Computed values

Ru₈B₇P in Pmm2, orthorhombic by r²SCAN → density 9.05 g/cm³, cohesive energy 6.42 eV/atom, states at Fermi level 0.313 per eV per atom
WMoCl₆ in P3̄1m, trigonal by r2SCAN+U+rVV10 → density 4.03 g/cm³, energy above competing phases 41 meV/atom
K₂FeO₃ in Cmcm, orthorhombic by r2SCAN+U → density 3.30 g/cm³, energy above competing phases 20 meV/atom
Cs6HgBiF2 in Fm-3m by r²SCAN → density 4.90 g/cm³, energy above competing phases 37 meV/atom, cohesive energy 2.21 eV/atom, states at Fermi level 0.29 per eV per atom
S₂Cl₂ in Fdd2, orthorhombic by r2SCAN+rVV10 → density 1.96 g/cm³, energy above competing phases 26 meV/atom, cohesive energy 2.44 eV/atom
RbPd₃S₂ in C2/m, monoclinic by r2SCAN+rVV10 → density 6.55 g/cm³, cohesive energy 3.93 eV/atom, states at Fermi level 0.631 per eV per atom
HfAg in P4/nmm, tetragonal by r²SCAN → density 12.31 g/cm³, energy above competing phases -31 meV/atom, cohesive energy 4.73 eV/atom, states at Fermi level 0.53 per eV per atom
Rb₆C₃₆ClF₅ in Pm, monoclinic, ISPIN = 1 by r2SCAN+rVV10 → density 2.98 g/cm³, cohesive energy 6.68 eV/atom
CdP₂O₆ in I4̄2m, tetragonal by PBE → density 2.26 g/cm³, energy above competing phases 22 meV/atom, cohesive energy 4.88 eV/atom; vs expt.: CdP2O6 (orthorhombic, P212121): density = 3.88 g/cm³ (X-ray diffraction)
Li₈Cu₃Sb₄ in P4̄3m, cubic by r²SCAN → density 4.91 g/cm³, energy above competing phases 39 meV/atom, cohesive energy 2.79 eV/atom, states at Fermi level 0.16 per eV per atom
Na₂SnCl₄ in Imma, orthorhombic by r²SCAN → density 2.54 g/cm³, energy above competing phases 52 meV/atom, cohesive energy 3.16 eV/atom
Rb₃AgI₄ in P4̄2₁c, tetragonal by r2SCAN+rVV10 → density 4.53 g/cm³, energy above competing phases 27 meV/atom, cohesive energy 2.77 eV/atom
La₂IrSi in P3̄m1, trigonal by PBE → density 7.89 g/cm³, energy above competing phases 131 meV/atom, cohesive energy 5.75 eV/atom, states at Fermi level 0.78 per eV per atom
BaSeF in Cmce by r2SCAN+rVV10 → density 5.18 g/cm³, energy above competing phases 26 meV/atom, cohesive energy 4.86 eV/atom
Rb2Tl5Br7 in Immm by r2SCAN+rVV10 → density 5.23 g/cm³, energy above competing phases 62 meV/atom, cohesive energy 2.89 eV/atom
Li₃Er₃Sb₄ in I4̄3d, cubic by r²SCAN → density 7.40 g/cm³